Simulation summary

Formula	System	Functional	Remark	d(C–H) [angstrom]	Height above the topmost non-hydrogen atom of the adsorbate-free surface [angstrom]
clean (010)-oriented NiSi surface (Pnma convention, b shorter than a and c)	C atom (bonded to 3 H and Pt; C-Pt 2.05 Å; one of 2 alike) of intact adsorbed Pt(MeCp)Me3, adsorption density 0.89 nm⁻²	r²SCAN+rVV10	the thin slab distorts; the surface is metastable, as it has a lower form; partly dissociated, with a bond stretched by over 18%; at best metastable, as a reacted form is lower	1.09	3.2